## Ca$_2$Bi$_2$O$_5$ (space group P$\bar{1}$), H interstitial (H$_\text{i}$)
the study of a defect (r2SCAN, against HSE06's band edges) results
energy of formation of the defect with the Fermi energy at the gap centre, in the growth limit that favours it: 0.17 eV

## double perovskite La$_2$MgTiO$_6$, gap: HSE06
the Bethe-Salpeter equation (on r2SCAN's bands) results
E$_b$^BSE (lowest singlet exciton): 0.800 eV
energy separation from S$_1$ to the first bright excitonic state: 66 meV
offset above S$_1$ of the lowest singlet exciton that is not optically dark: 0.000 meV
total oscillator strength density of the lowest-lying bright exciton: 0.27 per nm³
oscillator strength f of the lowest-energy bright exciton, maximized over light polarization: 0.8 per nm³
ΔE$_{ST}$: 120.4 meV

## K$_5$AuCl$_4$ (space group C2/m)
hybrid DFT (HSE06) results
theoretical band gap E$_g$: 4.0 eV

## cubic perovskite BaZrO$_3$, (411) slab
DFT (r2SCAN) results
surface energy σ: 1.3 J/m2

## Sr$_3$GdRhO$_6$ (space group R$\bar{3}$c)
DFT (r2SCAN) results
remark: the magnetic order is undecided
maximum local magnetic moment: 6.85 Bohr magnetons
μ_0M_s: 0.52 T
energetic preference for ferromagnetism over the lowest-lying alternative ordering: 0.0 meV per magnetic atom

## HfRh4In3 (space group P4/mmm)
r2SCAN+rVV10 results
formation energy: -0.7 eV atom⁻¹

## Y$_4$In$_2$O$_9$ (space group P2$_1$/c)
DFT (r2SCAN) results
bulk modulus: 87 GPa

## Ta$_6$Fe$_7$ (space group R3m)
DFT (r2SCAN) results
V/N: 14 Å³/atom

## Y$_4$SiS$_3$ (space group I4/mmm)
r2SCAN+rVV10 results
remark: 94% if the elements aren't told apart
fractional area of the dominant set of symmetry-equivalent faces on the Wulff polyhedron: 64 %

## InAsO3 (space group R3m)
r2SCAN+rVV10 results
net magnetic moment μ: 0.0 Bohr magnetons per atom

## TaBe$_3$ (space group R$\bar{3}$m)
DFT (r2SCAN) results
calculated density: 8.32 g/cm^3
decomposition energy (negative if stable): -47 meV/atom
crystal binding energy relative to isolated atoms: 5.10 eV atom⁻¹
density of states at the Fermi energy: 0.25 per eV per atom
expt.: density 8.345 g/cm³ (X-ray density)

## K$_4$SnSe$_4$ (space group Pnma), (001) slab
r2SCAN+rVV10 results
remark: perhaps lowered by a distortion
surface energy σ: 0.3 J/m2